Calculated properties

[r²SCAN+rVV10] C12H14N2O4S [Pc, no. 7]: electron m* (∥ b) = 3.8 m₀, electron mass in a direction 6° away from the perpendicular to the b–c plane = 26 m₀
[r²SCAN+rVV10] Ca1 Rb2 Se4 Th1 [P2/m, no. 10]: electron m* (∥ b) = 0.51 m₀, conduction-band effective mass along the [101] axis = 0.64 m₀, electron effective mass along a direction 6° from [10−1] = 3.5 m₀